PBEsol predicts that the Mo4VSi3(101) surface (I4/mcm) (6.4 Å thick film) has a density of states within about 0.2 eV of the Fermi energy of 0.855 states/eV per atom.
HISS gives the NiPt2Y3(010) surface (P21/m) (8.7 Å thick film) a density of states within about 0.2 eV of the Fermi energy of 0.475 states/eV per atom.
r²SCAN gives the Ga2PtMg6(10-10) surface (P-62m) (20.1 Å thick film) a density of states within about 0.2 eV of the Fermi energy of 0.385 states/eV per atom.
PBEsol predicts that Zn5Cu4Rh (P4/mmm) has a density of states within about 0.2 eV of the Fermi energy of 0.275 states/eV per atom, a VRH shear modulus G of 49.97 GPa, a polycrystalline Young's modulus (Hill) of 134.6 GPa, a C11 of 170.9 GPa, a C12 of 131.7 GPa and a C13 of 137.2 GPa.
vdW-DF-cx gives the InZnNiPd(110) surface (F-43m) (4.3 Å thick film) a density of states within about 0.2 eV of the Fermi energy of 0.524 states/eV per atom.
PBEsol gives the (110) surface of HfFeB4 (Cmmm) (11.1 Å film) a density of states within about 0.2 eV of the Fermi energy of 0.466 states/eV per atom.
PBEsol predicts that the VTi2Ge6(001) surface (C222) (20.0 Å thick film) has a density of states within about 0.2 eV of the Fermi energy of 0.556 states/eV per atom.
r2SCAN+SOC predicts that TlHg2WF6 (Immm) has a density of states within about 0.2 eV of the Fermi energy of 1.077 states/eV per atom.
PBEsol gives the Ga2Ni2YMg(10-10) surface (P-3m1) (10.8 Å thick film) a density of states within about 0.2 eV of the Fermi energy of 0.677 states/eV per atom.
PBEsol+SOC gives Au2Tm (I4/mmm) a density of states within about 0.2 eV of the Fermi energy of 3.038 states/eV per atom, a highest spin moment of any atom of 1.273 μ_B and a maximum magnitude of the site-projected orbital moment of 2.446 μ_B.
MS-PBEl gives the L21 InAg2Y(110) surface (9.7 Å thick film) a density of states within about 0.2 eV of the Fermi energy of 0.550 states/eV per atom.
HSE06 predicts that the (001) surface of Co2Cu2Al (I4/mmm) (7.1 Å film) (remark: doubtful: the run may have ended in a false, metastable or unconverged electronic or spin state) has a density of states within about 0.2 eV of the Fermi energy of 0.447 states/eV per atom, a spin polarization P close to the Fermi level of -39.80 % and a highest spin moment of any atom of 1.620 μ_B.